DFT results

With PET-OMAD-S (machine-learned potential), we obtain for the (100) face of GaAl (C2/m) (18.9 Å film) a surface energy of 0.68 J/m2.

With r²SCAN, we obtain for a sheet of scacchite (MnCl2) (R-3m) (3 layers) (remark: not the ground state) a net magnetic moment of 1.67 μB/atom.